Simulation summary

At the HISS level, a 2D form of MoWTa2O11 [R3m] (2 ML) shows a theoretical band gap of 4.88 eV. According to HISS, P replacing O (site 1 of 3) in a sheet of SnI2O6F2 (sublattice concentration 1/18) has a theoretical widest gap near the Fermi level of 3.383 eV, a theoretical gap between filled and empty levels of 3.383 eV, a net spin moment of the cell of 1 μB and a largest spin moment on one atom of 0.577 μB.